## GaInZn4O7 (P63/mmc)
r2SCAN, harmonic results
RMS displacement of In along one axis at 298 K (r2SCAN): 0.069 angstrom